According to r²SCAN + SOC, hole-type charge carriers in F8 Ge1 Zn3 (Cm) has a Seebeck coefficient at 600 K and a carrier concentration of 1e+18 cm⁻³ of 733 μV/K, a Seebeck coefficient at 600 K and a carrier concentration of 1e+19 cm⁻³ of 535 μV/K, a Seebeck coefficient at 600 K and a carrier concentration of 1e+20 cm⁻³ of 336 μV/K and a Seebeck coefficient at 600 K and a carrier concentration of 1e+21 cm⁻³ of 138 μV/K.
According to HSE06 + SOC, hole-type charge carriers in C4 K1 La1 N8 Si1 (P21212) has a Seebeck coefficient at 600 K and a carrier concentration of 1e+18 cm⁻³ of 742 μV/K, a Seebeck coefficient at 600 K and a carrier concentration of 1e+19 cm⁻³ of 544 μV/K, a Seebeck coefficient at 600 K and a carrier concentration of 1e+20 cm⁻³ of 346 μV/K and a Seebeck coefficient at 600 K and a carrier concentration of 1e+21 cm⁻³ of 149 μV/K.
According to HSE06 + SOC, hole-type charge carriers in brucite Mg(OH)2 (P-3m1) has a Seebeck coefficient at 600 K and a carrier concentration of 1e+18 cm⁻³ of 834 μV/K, a Seebeck coefficient at 600 K and a carrier concentration of 1e+19 cm⁻³ of 636 μV/K, a Seebeck coefficient at 600 K and a carrier concentration of 1e+20 cm⁻³ of 438 μV/K and a Seebeck coefficient at 600 K and a carrier concentration of 1e+21 cm⁻³ of 244 μV/K.
According to HSE06 + SOC, hole-type charge carriers in Ca2 N1 Sb1 Zn1 (P4/mmm) has a Seebeck coefficient at 600 K and a carrier concentration of 1e+18 cm⁻³ of 25 μV/K, a Seebeck coefficient at 600 K and a carrier concentration of 1e+19 cm⁻³ of 25 μV/K, a Seebeck coefficient at 600 K and a carrier concentration of 1e+20 cm⁻³ of 29 μV/K and a Seebeck coefficient at 600 K and a carrier concentration of 1e+21 cm⁻³ of 31 μV/K.
According to r²SCAN + SOC, conduction-band electrons in Ba4 S10 Zr3 (I4/mmm) (remark: The undoped crystal's own electrons and holes change the coefficient by 10 μV/K or more up to 10¹⁸ per cm³ at 900 K, and the second set's often at heavier doping and lower temperature too. Those values hang on the gap, and on giving electrons and holes the same relaxation time. r2SCAN usually makes a gap too narrow. HSE06 gives these bands a gap of 1.18 eV) has a Seebeck coefficient at 600 K and a carrier concentration of 1e+18 cm⁻³ of -504 μV/K, a Seebeck coefficient at 600 K and a carrier concentration of 1e+19 cm⁻³ of -309 μV/K and a Seebeck coefficient at 600 K and a carrier concentration of 1e+20 cm⁻³ of -122 μV/K.
According to HSE06 + SOC, holes in SiC (P3m1) has a Seebeck coefficient at 600 K and a carrier concentration of 1e+18 cm⁻³ of 682 μV/K, a Seebeck coefficient at 600 K and a carrier concentration of 1e+19 cm⁻³ of 484 μV/K and a Seebeck coefficient at 600 K and a carrier concentration of 1e+20 cm⁻³ of 289 μV/K.
At the r²SCAN + SOC level, hole-type charge carriers in Ba5 P4 (Cmce) (remark: The undoped crystal's own electrons and holes change the coefficient by 10 μV/K or more up to 10¹⁸ per cm³ at 900 K, and the second set's often at heavier doping and lower temperature too. Those values hang on the gap, and on giving electrons and holes the same relaxation time. r2SCAN usually makes a gap too narrow. HSE06 gives these bands a gap of 1.52 eV) shows a Seebeck coefficient at 600 K and a carrier concentration of 1e+18 cm⁻³ of 640 μV/K, a Seebeck coefficient at 600 K and a carrier concentration of 1e+19 cm⁻³ of 443 μV/K, a Seebeck coefficient at 600 K and a carrier concentration of 1e+20 cm⁻³ of 253 μV/K and a Seebeck coefficient at 600 K and a carrier concentration of 1e+21 cm⁻³ of 89 μV/K.
At the HSE06 + SOC level, electrons in C10H12O14Y2 (P-1) (remark: The electrons are so heavy that they may hop rather than move in bands, which the calculation assumes) shows a Seebeck coefficient at 600 K and a carrier concentration of 1e+18 cm⁻³ of -748 μV/K, a Seebeck coefficient at 600 K and a carrier concentration of 1e+19 cm⁻³ of -550 μV/K, a Seebeck coefficient at 600 K and a carrier concentration of 1e+20 cm⁻³ of -350 μV/K and a Seebeck coefficient at 600 K and a carrier concentration of 1e+21 cm⁻³ of -136 μV/K.
According to r²SCAN + SOC, hole-type charge carriers in Al1 P1 Si1 (P3m1) has a Seebeck coefficient at 600 K and a carrier concentration of 1e+18 cm⁻³ of 619 μV/K, a Seebeck coefficient at 600 K and a carrier concentration of 1e+19 cm⁻³ of 421 μV/K, a Seebeck coefficient at 600 K and a carrier concentration of 1e+20 cm⁻³ of 231 μV/K and a Seebeck coefficient at 600 K and a carrier concentration of 1e+21 cm⁻³ of 83 μV/K.
According to r²SCAN + SOC, conduction-band electrons in Ag2 Ba1 Ge1 S3 Se1 (P1) (remark: The undoped crystal's own electrons and holes change the coefficient by 10 μV/K or more up to 10¹⁸ per cm³ at 900 K, and the second set's often at heavier doping and lower temperature too. Those values hang on the gap, and on giving electrons and holes the same relaxation time. r2SCAN usually makes a gap too narrow. HSE06 gives these bands a gap of 1.46 eV) has a Seebeck coefficient at 600 K and a carrier concentration of 1e+18 cm⁻³ of -512 μV/K, a Seebeck coefficient at 600 K and a carrier concentration of 1e+19 cm⁻³ of -317 μV/K, a Seebeck coefficient at 600 K and a carrier concentration of 1e+20 cm⁻³ of -145 μV/K and a Seebeck coefficient at 600 K and a carrier concentration of 1e+21 cm⁻³ of -56 μV/K.
According to r²SCAN + SOC, conduction-band electrons in Al5 N3 O3 (Pmm2) has a Seebeck coefficient at 600 K and a carrier concentration of 1e+18 cm⁻³ of -550 μV/K, a Seebeck coefficient at 600 K and a carrier concentration of 1e+19 cm⁻³ of -354 μV/K, a Seebeck coefficient at 600 K and a carrier concentration of 1e+20 cm⁻³ of -173 μV/K and a Seebeck coefficient at 600 K and a carrier concentration of 1e+21 cm⁻³ of -63 μV/K.
At the HSE06 + SOC level, conduction-band electrons in B1 Li1 O4 Si1 (I-4) shows a Seebeck coefficient at 600 K and a carrier concentration of 1e+18 cm⁻³ of -511 μV/K, a Seebeck coefficient at 600 K and a carrier concentration of 1e+19 cm⁻³ of -315 μV/K and a Seebeck coefficient at 600 K and a carrier concentration of 1e+20 cm⁻³ of -137 μV/K.